We ran r²SCAN+rVV10 on the etch step (*Si)(*SiH)2Si• + XeF2(g) → (*Si)(*SiH)2SiF + XeF(g) (the dangling bond taking F from XeF2) on Si(110), with one H on each top Si atom (1.25 nm² cell) (remark: its k-points omit Γ, so the gap may be too wide) and found that its position of the slab's highest filled level prior to reaction, with the vacuum level set to zero is -5.07 eV and its E_LUMO − E_vac of the slab before reaction is -3.87 eV. When the reaction O-SiH2(NHtBu)* + iPrOH → O-SiH2(OiPr)* + tBuNH2 (co-reactant's ligand exchange; following O-H* + SiH2(NHtBu)2 → O-SiH2(NHtBu)* + tBuNH2; the grafted Si is bonded to one O of the surface) on (101) surface of α-cristobalite SiO₂ with 4.9 Q³ silanols per nm² (1.63 nm² cell) is calculated with r²SCAN+rVV10, the ε_HOMO of the starting slab relative to the vacuum level is -6.45 eV, the vacuum-referenced LUMO level of the slab prior to the reaction is -1.18 eV and the outward dipole moment of the cell at the transition state relative to the unreacted surface is 0.34 e Å.